Crystal; System; Theory; Remark; Migration energy of the In–vacancy pair on Cu sites along [1̄01] [eV]; Migration energy of the In–vacancy pair on Cu sites along [12̄1] [eV]
In diffusion along the coincidence interface of Cu(111) with Ru(0001); matched at 13:12 surface cells, rotated by 16.1°, Ru strained by -2.7% and -2.7%; RPBE; "the same calculation in r2SCAN missed its lab check; an idealized interface"; 0.80; 0.80